{"formula": "CuSbTeSe", "sg": "P3m1", "xc": "HSE06+D3", "theoretical minimum direct band gap [eV]": 1.18, "mass density [g/cm3]": 6.57, "formation energy ΔE_cp relative to the most competing phases [meV atom⁻¹]": 51}